Calculated properties

Ta(NH2)Cp(CO)3 adsorbed on N-terminated ε-TaN(10-11) by rev-vdW-DF2 → shortest bond from adsorbate Ta to surface N 2.25 Å, shortest bond from adsorbate Ta to surface Ta 2.96 Å, shortest bond from adsorbate C to surface N 1.38 Å, shortest bond from adsorbate C to surface Ta 2.19 Å, shortest bond from adsorbate O to surface Ta 2.03 Å, shortest bond from adsorbate N to surface Ta 2.07 Å